Simulation summary

Q: What does r2SCAN give for an O vacancy with added F near the interface of amorphous SiO2 on amorphous InGaZnO4 (model 2) (1.8 Å into the amorphous SiO2 from interface 2) (remark: one site in one model; shallow levels aren't counted)?
A: The stable charge across the gap of amorphous InGaZnO4 is 1 e.